Formula; Space group; System; Functional; Remark; Result; observed
PtTeSe4; #2; freestanding sheet, 1 layer; PET-OMat-S+D3(BJ) (machine-learned potential); -; cleavage energy 0.5 J/m²; -
Sr2In3; Fdd2; (100) surface, 11.3 Å film; DFT-HSE06; -; workfunction 3.1 eV; -
Pd3YS4; #223; bromine-for-sulfur substitution (Br_{S}), 1 in 16; DFT-r2SCAN; -; "length of lattice vector a 6.711 Å; average bond length at the dopant site (3 nearest neighbors) 2.506 Å; relative change in volume per atom 1.643 %"; -
Al3Ti2Hf4C3; #15; -; DFT-r2SCAN; -; near-Fermi-level density of states (DOS, window half-width ≈ 0.4 eV) 0.338 states/eV per atom; -
NbZrO4; #12; (001) facet, 12.8 Å film; DFT-PBEsol; doubtful: a missing or small moment may come from starting with too little spin, or none; workfunction 2.5 eV; -
CaAg3In; I4mm; (100) surface, 10.3 Å film; HISS+SOC; doubtful: it includes the strain energy of another functional's geometry; specific surface energy 0.7 J/m²; -
VNi3Se4; P-43m; Mn substituting for V, 1 in 4; PBEsol+DMFT; -; "maximum dynamically screened moment of a d shell in the paramagnetic state 1.344 μB; largest equal-time local magnetic moment of any d shell 2.525 μB"; -
CaSr2BN3; #123; (110) facet, 5.2 Å film; DFT-HSE06; -; VBM depth below vacuum 3.2 eV; -
VRbBr3; -; (10-10) thin film, about 13 Å thick, with Cs for the outermost Rb; DFT-r2SCAN; -; E_vac − E_CBM 1.6 eV; -
HgCdSeTe; #26; (110) facet, 7.7 Å film; DFT (LDA); -; E_vac − E_CBM 4.5 eV; -
CoLa2MgC; #123; iron-for-cobalt substitution (Fe_{Co}), 1 in 6; r2SCAN+rVV10; -; substitution energy E_sub 0.4 eV; -
PdTi2; -; (101) thin film, about 12 Å thick, with Mg for the outermost Ti; optPBE-vdW; -; workfunction 3.5 eV; -
Sn2Ir; #225; (311) facet, 9.6 Å film; WC; -; calculated band-gap energy 0.0 eV; bulk Sn2Ir (Fm-3m): band gap = 0 eV (a metal, no gap)
Sc5SiS4; #87; -; DFT-r2SCAN; -; near-Fermi-level density of states (DOS, window half-width ≈ 0.2 eV) 0.424 states/eV per atom; -
La2PTe; #166; neutral phosphorus-site vacancy (V_{P}), 28-atom cell; r2SCAN+SOC; -; near-Fermi-level density of states (DOS, window half-width ≈ 0.4 eV) 0.473 states/eV per atom; -
TiGeO4; I-4m2; (100) surface, 7.4 Å film; DFT (LDA); -; E_vac − E_CBM 4.7 eV; -
Cu7Ni5; #156; -; DFT-PBEsol; -; "near-Fermi-level density of states (DOS, window half-width ≈ 0.4 eV) 0.924 states/eV per atom; DOS spin polarization near EF -35.62 %; maximum spin magnetic moment on a single atom 0.487 μB"; -
Ca3Ga4Al2; C2/m; (010) surface, 8.8 Å film; PBEsol+D3(BJ); doubtful: it includes the strain energy of another functional's geometry; specific surface energy 1.4 J/m²; -
AuLiC2; #187; (11-20) facet, 9.4 Å film; DFT-r2SCAN; -; specific surface energy 0.3 J/m²; -
BiInAuPd5; #71; -; DFT-r2SCAN; -; "mass density 12.82 g/cc; average nearest-neighbor distance ⟨dNN⟩ 2.870 Å; average distance from In to its 12 nearest neighbors 2.890 Å; average distance from Bi to its 12 nearest neighbors 2.890 Å"; -
Au9Ag2Sn; P4/mmm; neutral Sn-on-Ag antisite, 24-atom cell, from the pure elements; DFT-HSE06; doubtful: it includes the strain energy of another functional's geometry; defect formation enthalpy ΔHf 0.1 eV; -
Mo2TaZrS8; #25; tungsten-for-molybdenum substitution (W_{Mo}) (site 1 of 2), 1 in 4; HSE06+D3(BJ); -; near-Fermi-level density of states (DOS, window half-width ≈ 0.4 eV) 0.294 states/eV per atom; -
Sn3Mg4Sr2Ge; #21; antimony-for-tin substitution (Sb_{Sn}) (4-fold site), 1 in 9; DFT-r2SCAN; -; near-Fermi-level density of states (DOS, window half-width ≈ 0.4 eV) 0.216 states/eV per atom; -
Rb2KNbO4; I-42m; neutral K-on-Rb antisite, 40-atom cell, from the pure elements; r2SCAN+D3(BJ); -; defect formation enthalpy ΔHf -0.1 eV; -